Crystal; Symmetry; Functional; Enthalpy of formation [eV/atom]
La6Cu2Zn; Immm; DFT (r2SCAN); -0.12
Sr3PdIn2; Pnma; DFT (r2SCAN); -0.55
K3Ac(PO4)2; P21/m; DFT (r2SCAN); -2.83
Sc2CoNiIn4; Amm2; DFT (r2SCAN); -0.34
C15H16N2O3; P-1; r2SCAN+rVV10; -0.19
Cs3Pm2DySe6; C2/m; r2SCAN+rVV10; -2.04
Y3Co2Si3; Cmcm; DFT (r2SCAN); -0.73
Tl2AgBrCl3; Amm2; r2SCAN+rVV10; -0.86
Sr2ScAlSe5; Cmc21; r2SCAN+rVV10; -1.92
tetragonal Rb2TeBr6; I4/m; r2SCAN+rVV10; -1.19
MgCu3; Pm-3m; DFT (r2SCAN); -0.02
K2LiEuCl6; Fm-3m; r2SCAN+rVV10; -2.27
BaIr2GaSn; P4/nmm; DFT (r2SCAN); -0.50
SrPuCl4; C2/c; r2SCAN+rVV10; -2.64
Pd5Cu5Ag2; P-1; DFT (r2SCAN); -0.05
CmBr4; P-1; r2SCAN+rVV10; -1.62
V14WFe; Cmmm; DFT (r2SCAN); -0.02
BaPu(PO4)2; C2/m; r2SCAN+U; -3.08
RbAgNiCl6; P312; r2SCAN+U+rVV10; -0.97
UNI; P4/nmm; r2SCAN+rVV10; -1.64
CsUSe2; P63/mmc; r2SCAN+rVV10; -1.63
YMg4Co; Pmma; DFT (r2SCAN); 0.01
C18H16N14O2Zn; P-1; r2SCAN+rVV10; -0.06
Ra3NCl3; C2/m; r2SCAN+rVV10; -2.04
BaCaMnTe3; Cmcm; r2SCAN+rVV10; -1.53
Sc8IrAg2; C2/m; DFT (r2SCAN); -0.35
Ta5Nb5Ir2; C2/m; DFT (r2SCAN); -0.28
ScCu5Ga2; P4/mmm; DFT (r2SCAN); -0.19
Rb3Th2PuSe6; C2/m; r2SCAN+rVV10; -1.81
ZrW2O8; C2/m; r2SCAN+rVV10; -2.67
Ca2IrPd3As4; P-4m2; DFT (r2SCAN); -0.72
Li2HPO3·H2O; P21/c; r2SCAN+rVV10; -1.82